Simulation summary

alpha-gallia, H interstitial (Hᵢ) | HSE06 + a hydrogenic model with r²SCAN's band mass (remark: the host's gap may be too narrow) | transition level above valence band (+1/0): 4.62 eV | transition level below conduction band (+1/0): 0.02 eV
dried amorphous SiO2, with strained, exposed Si and 1.4 free OH per nm², inhibitor layer of (dimethylamino)trimethylsilane (bound by SiMe3(NMe2) → SiC3H9* + C2H6N*, opening a bond of the surface), 1.45 nm² cell | optB88-vdW//r²SCAN+rVV10 (remark: r2SCAN+rVV10 missed its lab check on layers' densities and losses; one more molecule would fit; one patch of a glass that a learned potential made; the slab has a lower form) | saturation coverage (until sites run out or further molecules gain over 1.0 eV less than the first): 0.7 molecules per nm²